[HSE] Ga1 N1, (B(Ga)–As(N)) defect complex, charge +1, spin 1/2, about Cs symmetry, nucleus: Ga with 4 N at 1.95 to 2.10 Å, 3.12 Å from the atom with the most spin: quadrupole coupling eQVzz/h of ⁶⁹Ga = 21.1 MHz, field-gradient asymmetry η = 0.75, net spin on the atom (in its Voronoi cell) = -0.001 electrons, net s spin on the atom (in its PAW sphere) = -0.001 electrons, net p spin on the atom (in its PAW sphere) = 0.001 electrons, net d spin on the atom (in its PAW sphere) = 0.001 electrons